Calculated properties

r2SCAN+rVV10 run on polar orthorhombic HfO2 (space group Pca2_1) with 3.12% of the cations replaced by Mg and 3.12% by Mo, σ = 0, single SQS configuration, Hf30MgMoO64 finished: average Bader charge of Mg = 1.78 e, average Bader charge of Hf = 2.73 e, average Bader charge of Mo = 2.85 e, average Bader charge of O = -1.35 e
r2SCAN+rVV10 run on polar o-Hf0.5Zr0.5O2 with 6.25% of the cations replaced by Mg and 3.12% of the O sites left vacant as compensation, (111) film, εxx = εyy = -2%, single SQS cell (Hf15Zr15Mg2O62) finished: average Bader charge of Mg = 1.77 e, average Bader charge of Hf = 2.72 e, average Bader charge of Zr = 2.68 e, average Bader charge of O = -1.36 e